{"formula": "O-vacancy defect near the interface of an amorphous SiO2 film on amorphous InGaZnO4", "case": "3.0 Å into the amorphous SiO2 from interface 2, at a site bonded to 2 Si, Fermi level at the VBM of amorphous InGaZnO4, against O2 molecules", "xc": "HISS", "remark": "one site in one model; not checked against measurements", "formation energy (charge +1) [eV]": 3.15, "formation energy (charge 0) [eV]": 6.31}
{"formula": "a Si vacancy near the interface of HfO2/SiO2 on Si0.75Ge0.25(001) strained to Si", "case": "1.7 Å into the Si0.75Ge0.25 from interface 1, the upper (001) face of Si0.75Ge0.25 against SiO2, at a site bonded to 1 Ge + 3 Si, Fermi level at the VBM of Si0.75Ge0.25, against Si", "xc": "hybrid DFT (HSE06)", "remark": "one site in one model; a nearby site is lower; a lower state of another sort isn't counted; includes a wider rearrangement of the stack; not checked against measurements", "formation energy (charge 0) [eV]": 3.28}
{"formula": "N on O's site in amorphous In-Ga-Zn oxide (In:Ga:Zn = 1:1:4)", "case": "at an O site originally bonded to Zn at 1.90 Å, Zn at 1.91 Å, In at 2.07 Å, Fermi level at the conduction band minimum, against ½N2 and ½O2", "xc": "DFT (r2SCAN)", "remark": "a learned potential made the glass; not checked against measurements, and a related check on crystals missed; one site in one model; may include the glass's own relaxation; includes a lasting rearrangement of the glass", "formation energy (charge +1) [eV]": 5.51}
{"formula": "CHCHCCHCH on the Si-terminated C49-TiSi2(021) surface (a < c < b)", "xc": "rev-vdW-DF2", "remark": "this method missed its lab check", "formation energy (against CH4(g) and H2(g)) [eV]": 4.57}
{"formula": "one added water molecule (whole or as two hydroxyls) in amorphous In-Ga-Zn oxide (In:Ga:Zn = 3:1:2)", "case": "at a site beside a void where it rests at charge 0 as two hydroxyls, with O bonded to Ga at 1.86 Å, Zn at 2.02 Å, and O bonded to In at 2.11 Å, In at 2.33 Å, Fermi level at the conduction band minimum, against water vapour", "xc": "DD-PBE0", "remark": "a learned potential made the glass; not checked against measurements, and a related check on crystals missed; without dispersion; one site in one model", "formation energy (charge 0) [eV]": -1.35}
{"formula": "O-vacancy defect near the interface of an amorphous Al2O3 film on amorphous SiO2", "case": "3.1 Å into the amorphous SiO2 from interface 1, at a site bonded to 2 Si, Fermi level at the VBM of amorphous Al2O3, against O2 molecules", "xc": "HISS", "remark": "one site in one model; not checked against measurements", "formation energy (charge 0) [eV]": 5.59}
{"formula": "Ru(EtCp) adsorbed on Ru(10-11)", "xc": "RPBE//rev-vdW-DF2", "remark": "the same calculation in rev-vdW-DF2 missed its lab check", "formation energy (against Ru(s), CH4(g) and H2(g)) [eV]": 7.19}
{"formula": "SiCl3 adsorbed on Co/Si-terminated CoSi(100) precovered with 7.7 O per nm²", "case": "1.17 nm² cell", "xc": "r2SCAN+rVV10//rev-vdW-DF2", "remark": "the same calculation in rev-vdW-DF2 missed its lab check on clean surfaces; the surface itself rearranges; the energy of spin polarization is rev-vdW-DF2's; the layer rearranges into a lower form than its reference; the layer has a lower arrangement that the search missed; the slab's lower magnetic state isn't used", "formation energy (against HCl(g), SiH4(g) and H2(g)) [eV]": -4.39, "change in adsorption energy from the clean surface (positive if weaker) [eV]": -0.38}
{"formula": "F interstitial in amorphous In2O3", "case": "mean over sites, Fermi level at the conduction band minimum, against ½F2", "xc": "hybrid DFT (HSE06)", "remark": "a learned potential made the glass; not checked against measurements", "formation energy (charge -1) [eV]": -2.74}
{"formula": "an interstitial O2 molecule in amorphous In-Ga oxide (In:Ga = 1:1)", "case": "at a site beside a void where it rests at charge 0 as a triplet O2 molecule, with O bonded to no metal, and O bonded to no metal, Fermi level at the conduction band minimum, against O2 gas", "xc": "HSE06 (relaxed in HSE06)", "remark": "a learned potential made the glass; not checked against measurements, and a related check on crystals missed; without dispersion; one site in one model", "formation energy (charge 0) [eV]": 1.78, "formation energy (charge -1) [eV]": 0.84, "formation energy (charge -2) [eV]": 0.13}
{"formula": "adsorbed SiH3SiHSiH3 on the Si-terminated (011) surface of MnP-type RhSi (axis convention b < a < c)", "xc": "RPBE//rev-vdW-DF2", "remark": "the same calculation in rev-vdW-DF2 missed its lab check; an adsorbate has partly split", "formation energy (against SiH4(g) and H2(g)) [eV]": -0.58}
{"formula": "SiC/Ir(211) adsorption system", "xc": "rev-vdW-DF2", "remark": "this method missed its lab check", "formation energy (against CH4(g), SiH4(g) and H2(g)) [eV]": -0.33}